Calculated properties

elementary step SiHCH3* + * → SiCH3* + H* on Mo5Si3(110) with Si termination / rev-vdW-DF2 (remark: not checked against measurements) / reaction energy E_rxn, non-interacting separate adsorbates: -0.30 eV
an extra Ir atom in amorphous SiOₓ with x = 1.75, charge 0, mean over cells / r2SCAN+rVV10 on r2SCAN geometries (remark: not checked against measurements; the glass is a bond-switching model) / Em for migration 10 Å away from the lowest-energy site: 3.17 eV
a-Al2O3 on a-InGaZnO4, O atom (bonded to 1 Al at 1.76 Å and 2 In at 2.00 to 2.15 Å; 4.5 Å from the defect's centre; 2.0 Å into the amorphous InGaZnO4 from the interface) at an O vacancy with added 2 Cl (charge +2; 1.2 Å into the amorphous InGaZnO4 from the interface) in a stack / HSE06 ΔSCF (remark: atoms' shifts narrowly missed their lab check; one small model of the interface; includes a wider rearrangement of the stack) / O 1s binding energy shift relative to the average inside the defect-free amorphous InGaZnO4: -0.25 eV
GaN(0001), with NH2 on three in four of the top Ga atoms and NH3 on the rest, after adsorbing 3.8 HF per nm², removal of one surface atom as GaF3(g), 1.05 nm² cell / r2SCAN+rVV10 (remark: not checked against measurements; an upper bound; the polar slab has an unscreened field) / ΔE_removal at the most favorable site found, with any ligands drawn from the surface: 7.30 eV
aqueous conversion of [Ru(C10H12N2O8)(OH)]²⁻ (octahedral, doublet, ligand bound by 2 amine N and 3 carboxyl O) to [Ru(C10H12N2O8)(OH)(H2O)]²⁻ (octahedral, doublet, ligand bound by 2 amine N and 2 carboxyl O), balanced by liquid water; ligand, in any protonation state: ethylenediaminetetraacetate / r2SCAN-D4/SMD//B3LYP-D4 with no outer waters (remark: not checked against measurements) / ΔG° at 25 °C: 14.4 kJ/mol
Si2N2O [Cmc21], F on O's site next to P on Si's site, charge -1, spin 1/2, about C1 symmetry, nucleus: O with 2 Si at 1.59 to 1.62 Å, 2.84 Å from the atom with the most spin / hybrid DFT (HSE06) (remark: this charge is never the stable one) / integrated p spin density inside the atomic PAW sphere: 0.027 electrons
amorphous gallium zinc oxide with an atomic Ga:Zn ratio of 5:1, O atom (bonded to 3 Ga at 1.87 to 1.95 Å) (the lower in coupling of 2 such), defect-free, quenched sample 4 / HSE06 on r2SCAN geometries (remark: such values missed their lab check; a learned potential made the glass) / ¹⁷O quadrupolar coupling constant C_Q: 3.04 MHz
the reaction Co(EtCp)2* → Co(EtCp)* + (EtCp)* on Si-terminated CoSi2(111) precovered with 4.7 I per nm², 1.49 nm² cell / harmonic transition-state theory on r2SCAN+rVV10//rev-vdW-DF2 (remark: the same calculation in rev-vdW-DF2 missed its lab check on clean surfaces' barriers; includes a transfer of charge that depends on the cell, and is probably overstated; DFT didn't follow the whole path; may be too fast, as any rise to the separated fragments isn't counted) / log10 of the rate constant of the forward reaction in s⁻¹ at 200 °C: -7.7 / log10 of the rate constant of the forward reaction in s⁻¹ at 300 °C: -3.9 / log10 of the rate constant of the forward reaction in s⁻¹ at 400 °C: -1.3
B20 ruthenium monosilicide, Ag interstitial defect / hybrid DFT (HSE06) (remark: a lower state may be missing; this method missed its lab check) / minimum stable charge state: -1 e
boron arsenide [No. 216], O substituting for As at the As core of a 30° Shockley partial, Burgers vector 1/6⟨112⟩, line along ⟨110⟩, glide plane (111), core structure: glide set, with its core atoms paired along the line, one defect per 13.5 Å of line / DFT (r2SCAN) (remark: this method missed its lab check in Si; the clean dislocation would itself be charged; includes the potential of a charged line, which depends on the cell) / dislocation binding energy with the Fermi level at the middle of the band gap, positive if attractive, defect charge 0 in the bulk and -1 at the dislocation core: 2.65 eV
zircon (ZrSiO4), oxygen–silicon divacancy, charge -3, spin 1/2, about Cs symmetry, nucleus: Zr with 7 O at 2.14 to 2.30 Å, with the most spin / PBEsol on HSE06 geometries (remark: hardly checked against measurements for such a metal; the orbital term is left out, and may be large; the isotropic part lacks core polarization) / ⁹¹Zr dipolar hyperfine term T (A∥ = a_iso + 2T): -19.9 MHz
MgZnO2(Pmc21):Cl_O 6.25%, 2.6×10²¹ cm⁻³, ordered alloy, periodic array of neutral dopants, site beside 2 Mg and 2 Zn, at the undoped r2SCAN lattice, site symmetry m, no spin-orbit coupling / DFT (r2SCAN) (remark: not checked against measurements; another form is close in energy, and other methods may prefer it) / doping-induced shift of the lowest sublevel of the split valence band edge: -0.466 eV / spectral weight of the lowest sublevel of the split valence band edge: 12 % / doping-induced shift of the second-lowest VBM-derived level: -0.066 eV / VBM spectral weight (second split component from the bottom): 76 %
aqueous reaction Si(NH2)2(OH)-NHSiH3 + F⁻ (Si–N cleavage, SiN_x cluster model), 6 further explicit waters, etchant at 1 mol/L, associative path / PBE0-D3(BJ)/SMD//B3LYP-D4 (remark: this method missed its lab check; in ωB97M-V/SMD it lies below a neighboring minimum, so is no barrier from that side) / Gibbs energy ΔG at 25 °C of transition state 3 (silicon–nitrogen bond cleavage accompanied by hydrogen transfer) referenced to infinitely separated reactants: 37.0 kJ/mol
nickel monosilicide [No. 62], vacancy-mediated La diffusion, on Si's site, paired with a vacancy of Si, axes b < a < c / RPBE on r2SCAN geometries (remark: the same calculation in r2SCAN missed its lab check; may not be converged with the cell's size; an upper bound) / Q at fixed vacancy concentration: -0.34 eV
gaseous PH2(NEt2), name: (diethylamino)phosphine / G0W0@ωB97X-D3(BJ)//ωB97X-D3(BJ) / ionization energy of occupied level 1, counted from the highest, degenerate levels grouped: 8.8 eV / ionization energy of occupied level 2, counted from the highest, degenerate levels grouped: 9.6 eV / ionization energy of occupied level 3, counted from the highest, degenerate levels grouped: 12.3 eV / ionization energy of occupied level 4, counted from the highest, degenerate levels grouped: 12.3 eV / ionization energy of occupied level 5, counted from the highest, degenerate levels grouped: 12.8 eV / ionization energy of occupied level 6, counted from the highest, degenerate levels grouped: 13.2 eV
β-silicon nitride, Rh-for-Si substitution, charge -1, spin 1, about C1 symmetry, nucleus: Si with 4 N at 1.66 to 1.76 Å, 2.91 Å from the atom with the most spin / DD-PBE0 on HSE06 geometries (remark: the isotropic part lacks core polarization) / isotropic ²⁹Si hyperfine parameter A_iso: -3.80 MHz / b(²⁹Si) (A∥ = a + 2b): 0.51 MHz
amorphous Ga2O3 with one added Rh atom, charge +3, Fermi level at mid-gap, mean over cells' lowest sites / DD-PBE0 on r2SCAN geometries (remark: not checked against measurements; a learned potential made the glass) / solution energy relative to an isolated Rh atom: -4.63 eV
SnS-type monolayer of Ge2STe (Ge and S above, Ge and Te below), relaxed from a polar start / r2SCAN+rVV10 (remark: not checked against measurements; another form is lower than the polar one) / valence band top relative to E_vac above the layer, at k = 0.80 kX on Γ–X: -4.581 eV / conduction band edge at Y with respect to the vacuum level above the slab: -3.423 eV
(110) CuCl surface, reaction Cu* + Cl* + dmpe(g) → Cu vacancy + CuCl(dmpe)(g) (dmpe = 1,2-bis(dimethylphosphino)ethane) at a top Cu atom (originally bonded to 3 Cl), 1.60 nm² cell / r2SCAN+rVV10 (remark: not checked against measurements; the whole slab distorted, so it may not be the real surface) / overall reaction energy, normalised to the number of atoms removed: -0.04 eV
Mo [Im-3m], cleavage through a sheet of Te on Mo sites in the (100) plane, 2.52 Te per nm² or 1 per 4 primitive cells of the plane, neutral cell, cut between atomic planes 1.58 Å apart / DFT (r2SCAN) (remark: r2SCAN probably overstates the clean faces' magnetism) / rigid decohesion energy at an opening of 0.25 Å: 0.392 J/m^2 / rigid decohesion energy at an opening of 0.45 Å: 1.008 J/m^2 / rigid decohesion energy at an opening of 0.59 Å: 1.492 J/m^2 / rigid decohesion energy at an opening of 0.65 Å: 1.702 J/m^2 / rigid decohesion energy at an opening of 0.9 Å: 2.542 J/m^2 / rigid decohesion energy at an opening of 1.4 Å: 3.918 J/m^2
amorphous phase of In-Ga-Zn-O with 1:4:1 cation stoichiometry, Ga atom (neighbours O at 1.81, 1.85, 1.86 and 1.89 Å; nearest metal In at 2.94 Å; 2.14 Å from the defect) at an O vacancy (charge +2; the missing O was bonded to 2 Ga and 1 Zn; nearest metals Ga at 2.1 Å, Ga at 2.4 Å, Ga at 2.8 Å, Ga at 3.0 Å and Zn at 3.2 Å) / LAK ΔSCF on r2SCAN geometries (remark: not checked against measurements; a learned potential made the glass; without the cell's charged background, about 0.2 eV higher per unit of positive charge) / EB(Ga 2p) − ⟨EB(Ga 2p, defect-free film)⟩: 0.31 eV
rutile (titania), Au-for-Ti substitution, net spin 1 μB at charge 0 and 0 μB at charge -1, in a metastable form at charge 0 and -1 / hybrid DFT (HSE06) (remark: one charge is never the lowest (negative U); depends on the cell's size; a lower state was found; from an extrapolated curve; such barriers missed their lab check, and real ones can be far lower) / classical e⁻ capture barrier (CCD curve crossing, q_initial = 0): 0.20 eV
prereaction complex for the ligand exchange RuF5(g) + GeH4(g) → RuHF4(g) + GeH3F(g), quartet / ωB97X-D3(BJ) / length of the Ru–F bond that is cleaved in the reaction: 1.85 Å / Ru-F MBO (bond broken on reaction): 0.80 / length of the Ge–H bond that is cleaved in the reaction: 1.62 Å / Ge-H MBO (bond broken on reaction): 0.55 / Ru–H separation for the bond created by the reaction: 1.82 Å / MBO(Ru–H) for the bond formed during the reaction: 0.38
3C-silicon carbide [No. 216], missing C atom, net spin 1 μB at charge +1 and 0 μB at charge 0 / DD-r2SCAN + one-dimensional multiphonon theory with HSE06 coupling (remark: a lower electronic state was found; such values missed their lab check badly, and real capture can be far faster) / direct non-radiative multiphonon capture cross-section for holes at 300 K, defect initially in charge state 0: 2.1e-20 cm²